- monoclinic Ca<sub>5</sub>Si<sub>2</sub>N<sub>6</sub> in C2/c: DFT (r2SCAN) C<sub>46</sub> -11.0 GPa
- tetragonal La<sub>2</sub>Rh<sub>4</sub>GeSi<sub>3</sub> in P-4m2: DFT (r2SCAN) C<sub>11</sub> 223 GPa, C<sub>12</sub> 110 GPa, C<sub>13</sub> 117 GPa, C<sub>33</sub> 212 GPa, C<sub>44</sub> 67.8 GPa, C<sub>66</sub> 53.3 GPa
- orthorhombic cobalt chromium sulfide (Co<sub>2</sub>CrS<sub>4</sub>) in Imma: DFT (r2SCAN) C<sub>44</sub> 59.4 GPa, C<sub>55</sub> 55.1 GPa, C<sub>66</sub> 44.1 GPa
- orthorhombic ytterbium gallium selenide (YbGa<sub>2</sub>Se<sub>4</sub>) in Cccm: r²SCAN+rVV10 C<sub>44</sub> 12.4 GPa, C<sub>55</sub> 26.4 GPa, C<sub>66</sub> 28.3 GPa
- cubic SrBi<sub>3</sub> intermetallic in Pm-3m: r²SCAN+rVV10 C<sub>11</sub> 59.5 GPa, C<sub>12</sub> 43.0 GPa, C<sub>44</sub> 20.8 GPa
- tetragonal Y<sub>2</sub>ZnBi<sub>4</sub> intermetallic in P-4m2: r²SCAN+rVV10 C<sub>11</sub> 106 GPa, C<sub>12</sub> 51.9 GPa, C<sub>13</sub> 42.5 GPa, C<sub>33</sub> 73.0 GPa, C<sub>44</sub> 29.8 GPa, C<sub>66</sub> 46.9 GPa
- triclinic C<sub>14</sub>H<sub>13</sub>NO<sub>6</sub>Zn in P-1: r²SCAN+rVV10 C<sub>44</sub> 14.1 GPa, C<sub>55</sub> 24.4 GPa, C<sub>66</sub> 15.6 GPa, C<sub>14</sub> -3.2 GPa, C<sub>15</sub> 17.8 GPa, C<sub>16</sub> -9.1 GPa
- YSc5In4 in P4/mmm: DFT (r2SCAN) C<sub>11</sub> 86.9 GPa, C<sub>12</sub> 48.0 GPa, C<sub>13</sub> 60.3 GPa, C<sub>33</sub> 72.6 GPa, C<sub>44</sub> 56.6 GPa, C<sub>66</sub> 43.4 GPa